Computed values

| Compound | Case | Functional | Remark | Energy of the initial state relative to the neutral dangling bond alone, H2 in the gas and an electron at the conduction edge of Si0.5Ge0.5 [eV] | Energy of the transition state relative to the neutral dangling bond alone, H2 in the gas and an electron at the conduction edge of Si0.5Ge0.5 [eV] | Energy of the final state relative to the neutral dangling bond alone, H2 in the gas and an electron at the conduction edge of Si0.5Ge0.5 [eV] |
|---|---|---|---|---|---|---|
| a Ge dangling bond (backed by two Si and one Ge) near the interface of SiO2 on relaxed Si0.5Ge0.5(001) | 0.5 Å into the Si0.5Ge0.5 from interface 2, total charge -1, reaction: Ge-H + H in a bond of the channel → bare Ge + H2 | r²SCAN | one path at one site in one model; the bonds that change differ from those named; may include a change elsewhere in the stack; the same calculation in HSE06 missed its lab check | 0.04 | 1.03 | -0.36 |